compound; space group; case; functional; remark; result
NaCl-type scandium monoselenide; -; -; r2SCAN meta-GGA; -; "DOS within ~0.2 eV of EF 0.608 states/eV per atom; avg. Fermi velocity vF 6.610 10⁵ m/s; direction-averaged ωp 6.006 eV; ρ0λ averaged over transport directions 9.594 10⁻¹⁶ Ω m²; relative total energy (P63/mmc phase taken as zero) 34.41 meV/atom"
KIBr; C2/m; -; GGA-PBEsol; -; E_form -1.27 eV atom⁻¹
Ba2Ru; P63mc; -; GGA-PBEsol; -; DOS within ~0.2 eV of EF 0.943 states/eV per atom
Mg2Ta2Ti; I4/mmm; -; MACE-MPA-0 (machine-learned potential); -; lowest zone-center optical phonon frequency (negative if imaginary) 50.93 cm-1
Ta2CuAl5; P4/mmm; using the Mo2CuAl5 cell parameters; mBEEF; -; theoretical VBM–CBM gap 0.00 eV
NaGaSi; P4/nmm; -; WC; -; atomic volume 20.9 Å³/atom
LaAuO2; R-3m; at 12 gigapascals; GGA-PBEsol; -; theoretical minimum direct band gap 2.297 eV
Cu2GaAlSe2S2; P1; -; GGA-PBEsol; -; "harmonic mean of the directional hole effective masses 0.349 m0; Voigt–Reuss–Hill shear modulus 33.51 GPa; isotropic Young's modulus in the Voigt–Reuss–Hill (VRH) scheme 88.24 GPa; highest phonon frequency at q = 0 for the cell used in the calculation 422.2 cm-1; enthalpy of mixing ΔH_mix from the I-4 end members Cu2GaAlSe4 and Cu2GaAlS4 4.043 meV/atom; Poisson's ratio νH in the Hill approximation 0.317"
BTeF; P3m1; -; rev-vdW-DF2; doubtful: two programs disagree under rev-vdW-DF2; "Tr(κL)/3 at room temperature 9.848 W/(m·K); κL (⊥ c, 300 K) 14.08 W/(m·K); κph ∥ c at room temperature 1.380 W/(m·K); average κL at room temperature (isotopically pure) 10.16 W/(m·K)"
NiTe; R-3m; -1% uniaxial strain along [1-100]; r2SCAN-L; -; "DOS within ~0.2 eV of EF 0.692 states/eV per atom; avg. Fermi velocity vF 4.886 10⁵ m/s"
Cs2CuAuO4; Amm2; -; r2SCAN meta-GGA; doubtful; electron effective mass 2.30 m0
Pb4CGe3; P-4m2; -; HSE06 hybrid DFT; -; incompressibility 50 GPa
MgAg2Zn; P4/mmm; -; r2SCAN meta-GGA; -; theoretical VBM–CBM gap 0.00 eV
In5GaN6; C222; -; r2SCAN+D3(BJ); -; atomic volume 14.7 Å³/atom
La2MgZnN; P4/mmm; at 3 gigapascals; DFT-LDA; without LO-TO splitting; ω_max(Γ) 610 cm-1
BaMgAg2; R-3m; -; AM05; -; incompressibility 38 GPa
Ba2MgH6; P-3m1; -; OFR2; -; E_form -0.55 eV atom⁻¹
KNa2As; Fm-3m; -; PBEsol+D3(BJ); -; "harmonic mean of the directional hole effective masses 0.238 m0; Voigt–Reuss–Hill shear modulus 19.56 GPa; isotropic Young's modulus in the Voigt–Reuss–Hill (VRH) scheme 46.84 GPa; elastic tensor component C11 44.93 GPa; elastic tensor component C12 16.24 GPa"
TaWSe3Te; P3m1; -; HSE06+D3(BJ); -; E_form -0.60 eV atom⁻¹
InAlPSb; P2221; -; DD-r2SCANH; -; theoretical VBM–CBM gap 1.10 eV
Ta2Co; I4/mcm; -; r2SCAN meta-GGA; -; E_form -0.19 eV atom⁻¹
SrCa2Si; P4/mmm; -; r2SCAN meta-GGA; doubtful; DOS within ~0.2 eV of EF 0.771 states/eV per atom
Sr4CoAu; P4/mmm; -; r2SCAN meta-GGA; doubtful; atomic volume 37.8 Å³/atom
Ag2CdGeTe2Se2; C2; -; MACE-MPA-0 (machine-learned potential); -; atomic volume 30.3 Å³/atom
LuTiAl6; P4/mmm; -; MACE-MPA-0 (machine-learned potential); -; lowest zone-center optical phonon frequency (negative if imaginary) 123.7 cm-1
barium carbide (BaC2); C2/m; -; optB88-vdW; -; atomic volume 23.2 Å³/atom
Sr2BiI; R-3m; -; GGA-PBEsol; -; Debye temperature derived from elastic moduli 153.4 K
LiZrPtGa; F-43m; +4.5% biaxial strain in the (001) plane; HSE06 hybrid DFT; -; theoretical minimum direct band gap 2.027 eV
Ta4Nb3; P6/mmm; -; HSE06 hybrid DFT; -; incompressibility 195 GPa
arsenic triselenide (As2Se3); P-3m1; biaxial ε∥ = +1.6%, (0001) plane; rev-vdW-DF2; without LO-TO splitting; ω_max(Γ) 238 cm-1
Ba2Ca2AgAu3Bi4; Cm; -; GGA-PBEsol; -; "ρ_calc 9.225 g cm⁻³; average distance from each atom to its closest neighbor 3.003 Å; lattice parameter a 18.71 Å; lattice parameter b 4.809 Å; c lattice constant 8.384 Å; conventional unit-cell parameter β 115.6 deg"
Cu2ZnSiS2Te2; C2; -; HSE06 hybrid DFT; -; theoretical VBM–CBM gap 1.80 eV